Relaxed structures from a DFT study of O on C's site at the Si core of the 90° Shockley partial in SiC (F-43m)

They can include metastable forms and reference structures, such as a clean host or a free molecule. Learned potentials proposed many of the starting structures, and made any amorphous part.

The defect in the dipole's cell (C287OSi288), relaxed in r2SCAN:
576
Lattice="15.0888 -15.1411 0.0158 16.9147 15.1411 -0.0209 0 0 12.3218" pbc="T T T"
C 12.053 -10.419 0.013
Si 13.834 -9.779 0.011
C 8.446 -7.88 0.025
C 13.825 -7.885 0.013
Si 15.608 -7.252 0.008
Si 10.248 -7.25 0.014
C 15.649 -5.362 0.011
C 20.929 -5.378 0.006
C 10.286 -5.346 0.014
Si 22.702 -4.787 0.022
Si 12.101 -4.724 0.016
Si 17.434 -4.729 0.005
Si 6.641 -4.647 0.023
C 22.756 -2.901 0.024
C 27.848 -2.921 0.007
C 12.212 -2.834 0.018
C 17.543 -2.841 0.004
C 6.604 -2.723 0.023
Si 2.888 -2.185 0.011
Si 14.042 -2.202 0.011
C 2.618 -0.296 0.014
C 14.292 -0.318 0.008
C 16.272 2.212 -0.002
C 27.265 2.156 0.006
Si 18.076 2.846 -0.005
Si 29.04 2.827 -0.006
Si 12.793 2.874 -0.004
C 12.851 4.745 0.001
C 18.153 4.738 0.001
C 23.548 4.686 0.032
Si 25.351 5.332 0.009
Si 14.618 5.368 0.002
Si 19.951 5.363 0.007
C 9.337 7.231 -0.005
C 14.633 7.248 0.005
C 19.975 7.266 0.005
Si 11.101 7.842 0.017
Si 16.4 7.886 0
Si 21.768 7.907 0.013
C 11.083 9.707 0.046
C 16.368 9.775 -0.004
C 21.759 9.821 0.004
Si 12.829 10.349 0.005
Si 18.135 10.414 -0.005
C 18.041 12.305 -0.015
Si 14.473 12.905 -0.018
Si 10.859 0.448 0.098
Si 23.542 2.758 0.067
Si 24.526 -2.326 0.17
Si 8.494 -2.137 0.179
C 25.057 -0.502 0.607
Si 8.733 0.166 1.087
C 26.591 -0.497 1.316
C 8.396 2.164 1.42
C 13.048 -12.938 1.546
Si 14.807 -12.294 1.547
C 14.734 -10.406 1.549
C 20.016 -10.342 1.527
Si 16.499 -9.766 1.545
C 16.489 -7.88 1.547
C 21.774 -7.883 1.533
Si 23.545 -7.3 1.547
Si 18.258 -7.242 1.543
C 18.293 -5.362 1.545
Si 20.068 -4.75 1.545
C 20.153 -2.866 1.541
Si 16.701 -2.202 1.543
C 22.173 -0.381 1.489
C 16.936 -0.316 1.528
C 5.386 -0.221 1.548
Si 18.76 0.314 1.499
Si 30.172 0.31 1.508
Si 3.48 0.362 1.542
C 3.244 2.243 1.522
C 13.63 2.21 1.537
C 18.957 2.202 1.529
Si 15.412 2.845 1.538
Si 20.792 2.808 1.534
Si 4.953 2.941 1.512
Si 10.145 2.865 1.51
C 10.194 4.741 1.528
C 15.488 4.733 1.541
C 20.845 4.713 1.544
C 26.242 4.664 1.543
Si 6.692 5.4 1.5
Si 11.968 5.351 1.54
Si 17.271 5.369 1.541
C 17.292 7.262 1.541
Si 13.741 7.861 1.546
Si 19.076 7.898 1.542
C 13.714 9.741 1.548
C 19.053 9.797 1.537
Si 15.464 10.391 1.536
Si 20.838 10.449 1.54
C 15.374 12.278 1.523
Si 17.114 12.931 1.521
C 16.888 14.822 1.511
Si 11.131 -9.81 1.557
C 11.134 -7.897 1.559
Si 12.932 -7.259 1.557
Si 7.548 -7.23 1.568
C 23.544 -5.45 1.557
C 12.974 -5.359 1.562
C 7.567 -5.298 1.563
Si 25.293 -4.844 1.624
Si 9.409 -4.731 1.57
Si 14.777 -4.73 1.554
C 9.514 -2.875 1.587
C 3.852 -2.79 1.556
C 14.888 -2.839 1.557
Si 21.927 -2.272 1.554
Si 26.967 -2.334 1.554
Si 11.365 -2.192 1.566
Si 5.653 -2.113 1.56
C 11.72 -0.314 1.579
Si 13.477 0.319 1.555
Si 26.266 2.726 1.553
Si 22.653 5.332 1.57
C 11.979 7.222 1.553
C 22.67 7.257 1.555
C 25.266 -3 1.714
C 24.381 2.107 1.658
Si 23.921 0.232 1.869
C 9.136 -0.332 2.945
C 29.277 -0.34 3.007
Si 21.341 0.27 3.019
Si 27.4 0.262 2.962
C 5.802 2.358 3.05
Si 7.57 2.901 2.975
C 7.575 4.773 3.022
C 15.707 -12.925 3.084
Si 17.452 -12.279 3.085
C 12.048 -10.428 3.094
C 17.387 -10.396 3.082
Si 13.83 -9.784 3.089
Si 19.139 -9.746 3.077
C 8.445 -7.89 3.106
C 13.824 -7.89 3.094
C 19.126 -7.877 3.081
Si 10.248 -7.258 3.111
Si 15.606 -7.254 3.088
Si 20.894 -7.272 3.075
C 10.282 -5.356 3.123
C 15.649 -5.365 3.091
C 20.905 -5.415 3.083
Si 22.671 -4.848 3.09
Si 12.094 -4.722 3.111
Si 17.433 -4.73 3.085
Si 6.664 -4.635 3.104
C 22.679 -3.021 3.089
C 27.85 -2.909 3.101
C 12.194 -2.821 3.128
C 17.539 -2.844 3.083
C 6.667 -2.664 3.1
Si 2.88 -2.192 3.084
Si 14.036 -2.198 3.105
Si 19.329 -2.22 3.078
Si 8.648 -2.145 3.081
C 2.634 -0.301 3.066
C 14.287 -0.312 3.109
C 19.547 -0.332 3.057
Si 0.824 0.326 3.059
Si 10.858 0.329 3.101
Si 16.097 0.323 3.084
C 11 2.217 3.056
C 16.277 2.211 3.076
C 21.655 2.158 3.097
C 27.239 2.16 3.065
Si 12.773 2.843 3.072
Si 18.08 2.842 3.073
Si 29.028 2.816 3.061
C 12.837 4.724 3.08
C 18.155 4.737 3.078
C 23.544 4.682 3.132
Si 25.35 5.325 3.092
Si 9.334 5.376 3.062
Si 14.61 5.357 3.08
Si 19.954 5.361 3.084
C 9.336 7.236 3.076
C 14.627 7.24 3.084
C 19.978 7.268 3.082
Si 11.104 7.835 3.099
Si 16.395 7.881 3.08
Si 21.774 7.91 3.09
C 11.091 9.69 3.127
C 16.364 9.77 3.076
C 21.771 9.835 3.082
Si 12.827 10.351 3.093
Si 18.13 10.41 3.074
C 18.035 12.3 3.062
Si 14.467 12.913 3.054
Si 6.029 0.515 3.181
Si 23.53 2.757 3.187
Si 24.36 -2.35 3.267
C 23.846 -0.515 3.731
Si 8.122 0.492 4.238
C 22.306 -0.501 4.404
C 26.733 -0.384 4.547
C 8.43 2.31 4.532
C 13.032 -12.941 4.621
Si 14.8 -12.3 4.623
C 14.729 -10.41 4.628
C 20.02 -10.357 4.619
Si 11.15 -9.791 4.64
Si 16.496 -9.769 4.623
C 11.147 -7.892 4.646
C 16.486 -7.884 4.626
C 21.777 -7.886 4.611
Si 12.939 -7.256 4.637
Si 23.546 -7.291 4.631
Si 7.547 -7.234 4.646
Si 18.254 -7.245 4.619
C 12.983 -5.362 4.642
C 18.288 -5.368 4.624
C 23.546 -5.434 4.641
C 7.556 -5.303 4.647
Si 20.062 -4.762 4.621
Si 14.782 -4.731 4.634
C 20.139 -2.889 4.621
C 3.815 -2.827 4.623
C 14.897 -2.842 4.636
Si 21.91 -2.328 4.61
Si 26.962 -2.276 4.631
Si 16.704 -2.202 4.626
Si 5.587 -2.142 4.625
C 5.168 -0.277 4.644
C 16.937 -0.316 4.621
Si 3.42 0.341 4.627
Si 18.74 0.317 4.602
Si 30.151 0.307 4.565
C 3.244 2.234 4.61
C 13.629 2.216 4.619
C 18.945 2.207 4.617
Si 15.415 2.845 4.616
Si 20.772 2.821 4.621
Si 26.335 2.804 4.639
Si 4.967 2.916 4.603
Si 10.185 2.89 4.589
C 15.488 4.733 4.62
C 20.837 4.722 4.628
C 26.277 4.708 4.627
C 10.209 4.757 4.603
Si 6.695 5.39 4.575
Si 11.977 5.362 4.622
Si 17.271 5.365 4.619
C 11.985 7.229 4.636
C 17.289 7.256 4.62
C 22.665 7.261 4.635
Si 13.746 7.862 4.626
Si 19.07 7.888 4.622
C 13.718 9.738 4.627
C 19.041 9.783 4.615
Si 15.465 10.394 4.615
Si 20.821 10.425 4.617
C 15.373 12.284 4.6
Si 17.114 12.931 4.598
C 16.889 14.824 4.572
Si 25.303 -4.832 4.681
Si 9.379 -4.684 4.658
C 25.28 -2.979 4.739
C 9.422 -2.762 4.68
Si 11.312 -2.163 4.676
C 11.592 -0.279 4.705
Si 13.438 0.333 4.653
C 24.554 2.14 4.743
Si 22.646 5.342 4.652
Si 24.988 0.257 4.954
C 7.816 -0.286 5.962
Si 21.514 0.261 6.048
Si 19.137 -9.729 6.147
Si 8.327 -2.143 6.128
C 19.635 -0.335 6.102
C 29.36 -0.342 6.121
Si 27.566 0.261 6.08
Si 6.041 0.368 6.146
C 21.688 2.16 6.138
C 5.861 2.264 6.126
C 11.063 2.339 6.15
Si 7.579 2.933 6.078
C 7.572 4.79 6.115
Si 9.339 5.383 6.139
C 18.034 12.299 6.144
Si 14.473 12.905 6.142
C 15.699 -12.926 6.162
Si 17.444 -12.278 6.157
C 12.053 -10.421 6.179
C 17.386 -10.391 6.159
Si 13.833 -9.78 6.173
C 8.445 -7.881 6.188
C 13.826 -7.887 6.176
C 19.132 -7.859 6.156
Si 15.608 -7.252 6.169
Si 10.246 -7.247 6.183
Si 20.904 -7.25 6.151
C 15.651 -5.363 6.173
C 20.929 -5.378 6.162
C 10.281 -5.338 6.184
Si 22.703 -4.787 6.18
Si 6.605 -4.693 6.183
Si 12.099 -4.722 6.181
Si 17.435 -4.728 6.166
C 22.756 -2.901 6.183
C 27.848 -2.92 6.167
C 6.528 -2.801 6.176
C 12.207 -2.831 6.184
C 17.545 -2.84 6.165
Si 2.877 -2.193 6.167
Si 14.042 -2.2 6.174
Si 19.341 -2.217 6.154
C 2.606 -0.306 6.168
C 14.299 -0.316 6.17
Si 0.803 0.323 6.152
Si 16.094 0.324 6.155
C 16.274 2.212 6.158
C 27.264 2.155 6.167
Si 18.076 2.844 6.156
Si 23.542 2.758 6.228
Si 29.039 2.826 6.156
Si 12.818 2.893 6.158
C 18.151 4.735 6.162
C 23.547 4.684 6.193
C 12.862 4.76 6.164
Si 25.35 5.331 6.171
Si 14.626 5.375 6.162
Si 19.948 5.357 6.167
C 9.338 7.238 6.153
C 14.636 7.253 6.166
C 19.967 7.256 6.165
Si 11.104 7.847 6.177
Si 16.4 7.887 6.161
Si 21.757 7.891 6.172
C 11.083 9.711 6.207
C 16.366 9.774 6.157
C 21.735 9.793 6.163
Si 12.83 10.351 6.165
Si 18.13 10.41 6.155
Si 24.526 -2.326 6.33
Si 10.918 0.493 6.3
C 25.058 -0.501 6.767
Si 8.808 0.506 7.317
C 26.592 -0.496 7.477
C 8.435 2.324 7.611
Si 4.956 2.931 7.645
Si 6.685 5.42 7.647
C 13.046 -12.939 7.706
Si 14.805 -12.295 7.705
C 14.734 -10.407 7.709
C 20.017 -10.345 7.672
Si 11.13 -9.806 7.721
Si 16.499 -9.765 7.701
C 11.133 -7.889 7.724
C 16.491 -7.88 7.706
C 21.772 -7.869 7.688
Si 12.933 -7.257 7.718
Si 23.546 -7.291 7.705
Si 7.548 -7.226 7.73
Si 18.259 -7.241 7.699
C 12.975 -5.357 7.723
C 18.295 -5.362 7.704
C 23.544 -5.444 7.717
C 7.555 -5.29 7.722
Si 9.375 -4.658 7.698
Si 14.778 -4.73 7.715
Si 20.07 -4.75 7.704
C 20.154 -2.866 7.701
C 3.828 -2.808 7.718
C 14.889 -2.838 7.717
C 9.416 -2.727 7.66
Si 21.928 -2.271 7.714
Si 26.968 -2.332 7.715
Si 11.347 -2.157 7.708
Si 16.703 -2.201 7.704
Si 5.611 -2.136 7.729
C 22.173 -0.38 7.65
C 16.941 -0.315 7.689
C 5.3 -0.249 7.726
Si 13.502 0.325 7.724
Si 18.763 0.314 7.66
Si 30.17 0.31 7.667
Si 3.456 0.351 7.695
C 3.243 2.238 7.676
C 13.644 2.217 7.701
C 18.958 2.202 7.69
Si 26.266 2.727 7.715
Si 15.422 2.849 7.701
Si 20.793 2.808 7.696
Si 10.193 2.945 7.679
C 15.493 4.736 7.702
C 20.845 4.713 7.706
C 26.242 4.667 7.705
C 10.214 4.793 7.694
Si 22.653 5.333 7.732
Si 11.986 5.377 7.702
Si 17.273 5.369 7.702
C 11.988 7.24 7.715
C 17.291 7.261 7.702
C 22.669 7.257 7.716
Si 13.748 7.87 7.707
Si 19.073 7.894 7.703
C 13.716 9.748 7.709
C 19.045 9.79 7.699
Si 15.466 10.394 7.698
Si 20.825 10.435 7.701
C 15.374 12.279 7.685
Si 17.113 12.931 7.683
C 16.883 14.821 7.668
Si 25.295 -4.84 7.785
C 11.755 -0.303 7.757
C 24.382 2.109 7.819
C 25.267 -2.997 7.875
Si 23.921 0.233 8.03
C 9.089 -0.266 9.076
Si 27.401 0.263 9.124
Si 7.547 3.002 9.133
C 15.702 -12.924 9.241
Si 17.446 -12.275 9.235
C 17.387 -10.393 9.238
Si 13.832 -9.783 9.249
Si 19.137 -9.739 9.225
C 19.127 -7.873 9.236
Si 15.609 -7.254 9.248
Si 20.894 -7.267 9.236
C 20.906 -5.412 9.245
Si 17.435 -4.73 9.245
C 17.541 -2.844 9.244
Si 19.33 -2.22 9.239
Si 8.606 -2.096 9.243
C 2.608 -0.3 9.224
C 19.549 -0.332 9.219
C 29.278 -0.338 9.169
Si 0.81 0.326 9.22
Si 16.107 0.324 9.247
Si 21.342 0.271 9.18
C 11.009 2.235 9.214
C 16.282 2.213 9.24
C 27.24 2.162 9.227
C 5.784 2.405 9.199
Si 18.084 2.844 9.235
Si 29.029 2.817 9.221
Si 12.786 2.852 9.235
C 12.843 4.733 9.242
C 18.158 4.738 9.24
C 7.565 4.837 9.183
Si 9.339 5.406 9.227
Si 14.616 5.361 9.242
Si 19.956 5.363 9.245
C 14.63 7.243 9.245
C 9.338 7.256 9.239
C 19.98 7.27 9.244
Si 16.398 7.883 9.242
C 16.365 9.771 9.239
C 21.77 9.84 9.243
Si 18.13 10.41 9.237
C 18.033 12.299 9.227
Si 14.468 12.915 9.216
C 12.05 -10.426 9.254
C 8.445 -7.877 9.268
C 13.826 -7.89 9.253
Si 10.24 -7.227 9.262
C 15.651 -5.365 9.251
C 10.264 -5.294 9.261
Si 22.673 -4.845 9.252
Si 12.09 -4.707 9.262
Si 6.66 -4.624 9.266
C 22.68 -3.019 9.25
C 27.851 -2.905 9.263
C 12.18 -2.812 9.271
C 6.655 -2.648 9.263
Si 2.875 -2.19 9.25
Si 14.034 -2.193 9.258
C 14.304 -0.31 9.273
Si 10.873 0.347 9.259
Si 5.946 0.551 9.285
C 21.657 2.16 9.259
Si 23.531 2.76 9.348
C 23.545 4.686 9.294
Si 25.352 5.332 9.254
Si 11.108 7.846 9.261
Si 21.775 7.913 9.251
C 11.094 9.698 9.289
Si 12.83 10.356 9.255
Si 24.361 -2.349 9.428
C 23.847 -0.514 9.892
Si 8.014 0.65 10.224
C 22.307 -0.501 10.566
C 26.734 -0.383 10.709
Si 30.15 0.308 10.729
C 8.414 2.381 10.656
Si 10.181 2.905 10.743
Si 4.936 2.961 10.748
Si 6.69 5.41 10.748
C 16.887 14.826 10.738
C 13.033 -12.941 10.782
Si 14.8 -12.299 10.784
C 14.731 -10.409 10.789
C 20.011 -10.328 10.775
Si 11.15 -9.784 10.795
Si 16.498 -9.768 10.783
C 11.145 -7.879 10.794
C 16.488 -7.883 10.787
C 21.776 -7.874 10.78
Si 12.939 -7.252 10.793
Si 23.547 -7.285 10.797
Si 7.55 -7.22 10.809
Si 18.256 -7.245 10.781
C 12.98 -5.357 10.794
C 18.289 -5.369 10.786
C 23.547 -5.43 10.805
C 7.563 -5.281 10.807
Si 20.063 -4.763 10.784
Si 25.303 -4.83 10.844
Si 14.781 -4.73 10.791
Si 9.377 -4.645 10.824
C 20.139 -2.889 10.783
C 3.834 -2.81 10.792
C 14.894 -2.842 10.792
Si 21.91 -2.328 10.773
Si 26.962 -2.275 10.793
Si 11.32 -2.159 10.828
Si 16.703 -2.202 10.785
Si 5.612 -2.111 10.8
C 11.599 -0.282 10.844
C 16.94 -0.316 10.785
C 5.144 -0.242 10.783
Si 13.441 0.334 10.808
Si 18.742 0.318 10.765
Si 3.391 0.353 10.775
C 3.229 2.246 10.764
C 13.628 2.216 10.781
C 18.947 2.209 10.779
Si 15.415 2.846 10.779
Si 20.774 2.824 10.784
Si 26.337 2.807 10.8
C 15.489 4.734 10.782
C 20.84 4.726 10.79
C 26.278 4.711 10.787
C 10.21 4.768 10.762
Si 22.648 5.348 10.814
Si 11.978 5.366 10.783
Si 17.272 5.367 10.781
C 11.987 7.232 10.797
C 17.292 7.259 10.782
C 22.67 7.27 10.797
Si 13.747 7.864 10.787
Si 19.075 7.894 10.784
C 13.719 9.739 10.788
C 19.049 9.79 10.778
Si 15.466 10.395 10.777
Si 20.832 10.439 10.782
C 15.374 12.285 10.763
Si 17.114 12.933 10.762
C 25.281 -2.977 10.901
C 9.43 -2.7 10.854
C 24.555 2.142 10.904
Si 24.989 0.258 11.116
O 7.537 0.163 11.797
Si 21.514 0.262 12.21
Si 27.566 0.261 12.242
C 15.699 -12.924 12.326
Si 17.442 -12.273 12.322
C 17.387 -10.388 12.324
Si 19.136 -9.724 12.318
C 19.132 -7.856 12.322
Si 20.905 -7.25 12.321
Si 19.34 -2.218 12.315
C 19.635 -0.335 12.265
C 29.36 -0.342 12.285
Si 0.806 0.326 12.318
Si 16.09 0.323 12.316
Si 5.926 0.507 12.253
C 21.688 2.161 12.3
C 5.808 2.34 12.277
C 11.032 2.3 12.299
Si 7.57 2.918 12.25
C 7.569 4.78 12.282
Si 9.336 5.373 12.305
